Ge substituting for Cu at the Σ5 (310)[001] symmetric tilt grain boundary in θ-CuAl2, most stable site, one solute atom per 0.91 nm² by r²SCAN => distance between the germanium solute and its closest copper neighbor 2.33 angstrom, distance between the germanium solute and its closest aluminum neighbor 2.55 angstrom, volume of the Voronoi polyhedron around the Ge solute 14.4 Å3